Simulation summary

We ran PBEsol on rhombohedral C<sub>2</sub>GeSi [R3m] (+2% biaxial strain in the (0001) plane) and found that its minimum optical phonon frequency ω<sub>min</sub> at the Γ point (imaginary modes negative) is 162.3 cm^-1, its average lattice thermal conductivity at 300 K is 144.1 W/m·K, its phonon thermal conductivity perpendicular to the c-axis at 300 K is 165.2 W/m·K and its Tr(κ<sub>L</sub>)/3 at 300 K with zero isotopic mass variance is 183.8 W/m·K.